[rVV10] PbSe2SnTe in R3m, point defect Sb_Te, 1 out of 7: mean density of states in a window of roughly ±0.4 eV centred on EF = 0.488 states/eV per atom
[DFT (PBEsol)] CGe7 in Cm, point defect Al_Ge (site 6 of 7), 14.3% Al doping (remark: doubtful): mean density of states in a window of roughly ±0.4 eV centred on EF = 0.137 states/eV per atom
[DFT (PBEsol)] NbTi3O8 in Cmmm, neutral O vacancy (site 3 of 3), 24-atom cell (remark: doubtful: the average over energy may be far from the value at the Fermi level itself, and can even change the other way): mean density of states in a window of roughly ±0.4 eV centred on EF = 0.502 states/eV per atom
[WC] Mo2N2RuTi in Imm2, point defect W_Mo (site 2 of 2), 25% W doping: mean density of states in a window of roughly ±0.4 eV centred on EF = 0.547 states/eV per atom
[DFT (PBE)] CHfMoN in P3m1: mean density of states in a window of roughly ±0.4 eV centred on EF = 0.373 states/eV per atom
[WC] LiBC5 in Amm2, neutral C vacancy (site 1 of 3), 28-atom cell: mean density of states in a window of roughly ±0.4 eV centred on EF = 0.101 states/eV per atom
[SCAN] ordered W0.5Mo0.5N in P63/mmc, point defect Mo_W[0], +0.75% biaxial strain in the (0001) plane of the ordered structure, 32-atom supercell: mean density of states in a window of roughly ±0.4 eV centred on EF = 0.389 states/eV per atom
[SCAN] ordered Sn0.375Ge0.625 in Cm: mean density of states in a window of roughly ±0.4 eV centred on EF = 0.164 states/eV per atom
[DFT (PBEsol)] HgInPt in P3m1, point defect Si_In (site 3 of 3), 1 out of 12: mean density of states in a window of roughly ±0.4 eV centred on EF = 0.365 states/eV per atom
[DFT (r2SCAN)] AgTaS3 in Cmcm, P substituting for S (4-fold site), 5.56% P (remark: doubtful): mean density of states in a window of roughly ±0.4 eV centred on EF = 0.126 states/eV per atom
[DFT (PBE)] rock salt LaO in Fm-3m, point defect F_O, 1 out of 16: mean density of states in a window of roughly ±0.4 eV centred on EF = 0.471 states/eV per atom
[DFT (LDA)] ordered Ta0.5Nb0.5MoC in P3m1, point defect N_C (next to 6 Mo), 8.33% N doping: mean density of states in a window of roughly ±0.4 eV centred on EF = 0.415 states/eV per atom
[DFT (r2SCAN)] FeCoB2 in I-4m2, Cu substituting for Co, 25% Cu: mean density of states in a window of roughly ±0.4 eV centred on EF = 0.392 states/eV per atom, spin polarization near EF = -25.85 %, net spin magnetization integrated over the cell = 5.419 μ_B, largest atomic spin magnetic moment = 1.524 μ_B
[vdW-DF-cx] WGeSi in Cmcm, Sn substituting for Si, 1 in 12: mean density of states in a window of roughly ±0.4 eV centred on EF = 0.211 states/eV per atom
[DFT (PBE)] ordered Ta0.5Nb0.5SeTe in P-6m2 (remark: doubtful): mean density of states in a window of roughly ±0.4 eV centred on EF = 0.786 states/eV per atom
[DFT (PBE)] Sn2Si3C4Ge in Cm: mean density of states in a window of roughly ±0.4 eV centred on EF = 0.094 states/eV per atom
[r²SCAN+rVV10] L12 NiPt3 in Pm-3m: mean density of states in a window of roughly ±0.4 eV centred on EF = 1.208 states/eV per atom, spin polarization near EF = -42.68 %, largest atomic spin magnetic moment = 1.036 μ_B
[DFT (PBE)] C15 YIr2 in Fd-3m: mean density of states in a window of roughly ±0.4 eV centred on EF = 0.712 states/eV per atom
[WC] CGeSi2 in P63mc: mean density of states in a window of roughly ±0.4 eV centred on EF = 0.198 states/eV per atom
[DFT (PBEsol)] Co2Cu4Pt in R3m, point defect Ag_Cu (site 2 of 4), -3.6% equibiaxial strain parallel to (0001), Ag doping level 25%: mean density of states in a window of roughly ±0.4 eV centred on EF = 0.745 states/eV per atom, spin polarization near EF = -55.77 %, net spin magnetization integrated over the cell = 3.393 μ_B, largest atomic spin magnetic moment = 1.699 μ_B
[DFT (r2SCAN)] Mn3Co3Sn2 in Amm2: mean density of states in a window of roughly ±0.4 eV centred on EF = 0.596 states/eV per atom, spin polarization near EF = -28.46 %, largest atomic spin magnetic moment = 3.357 μ_B
[DFT (PBE)] PtSe2, sheet (remark: doubtful: the average over energy may be far from the value at the Fermi level itself, and can even change the other way): mean density of states in a window of roughly ±0.4 eV centred on EF = 0.015 states/eV per atom
[DFT (PBE)] C2Cu2MgZr in P4/mmm, point defect Vac_C[0], 24-site supercell: mean density of states in a window of roughly ±0.4 eV centred on EF = 0.509 states/eV per atom
[revPBE+D3] Ga4P2NAs in Pm: mean density of states in a window of roughly ±0.4 eV centred on EF = 0.025 states/eV per atom
[r²SCAN+SOC] B4ThW in Cmmm: mean density of states in a window of roughly ±0.4 eV centred on EF = 0.295 states/eV per atom
[DFT (PBEsol)] MoNbSi6W in Fmm2: mean density of states in a window of roughly ±0.4 eV centred on EF = 0.261 states/eV per atom
[rev-vdW-DF2] ordered Hf0.5Zr0.5N in P-1, point defect Vac_N[0] (next to 4 Hf and 2 Zr), 32-site supercell: mean density of states in a window of roughly ±0.4 eV centred on EF = 0.323 states/eV per atom
[r²SCAN+D3(BJ)] MoNbS2Se2 in P3m1 (remark: doubtful): mean density of states in a window of roughly ±0.4 eV centred on EF = 0.369 states/eV per atom
[DFT (PBEsol)] CGe2Si in Cm, point defect Vac_Ge[0] (next to 4 Ge), 32-site supercell: mean density of states in a window of roughly ±0.4 eV centred on EF = 0.098 states/eV per atom
[DFT (PBEsol)] VW3Ge2Si6 in C2/m: mean density of states in a window of roughly ±0.4 eV centred on EF = 0.259 states/eV per atom, Voigt–Reuss–Hill shear modulus = 163.4 GPa, isotropic Young's modulus in the Voigt–Reuss–Hill (VRH) scheme = 389.2 GPa
[TPSS] rock salt HfN, point defect H_i[0], 32-site supercell: mean density of states in a window of roughly ±0.4 eV centred on EF = 0.277 states/eV per atom
[PBE+D3(BJ)] ordered SnZr0.5Ti0.5S4 in P2/m: mean density of states in a window of roughly ±0.4 eV centred on EF = 0.158 states/eV per atom